DFT results

Q: What does DFT (PBEsol) give for NTa in P63/mmc?
A: The density of states within about 0.2 eV of the Fermi energy is 0.218 states/eV per atom.

Task: estimate the AM05 result for Al3GaIn2N6 in Cm (+1.6% uniaxial strain along [010]).
Answer: computed minimum direct band gap 1.383 eV

Q: What does DFT (PBE) give for Al3LuO6 in R3 (-0.8% uniaxial strain along [1-100])?
A: The computed VBM–CBM gap is 4.9 eV.

Task: estimate the PET-OMat-S (machine-learned potential) result for ordered In0.5Ga0.5P in Cm (+1% biaxial strain in the (001) plane, other dimensions held).
Answer: strain-induced change in total energy 2.238 meV per atom and average in-plane stress (tensile positive) 1.490 GPa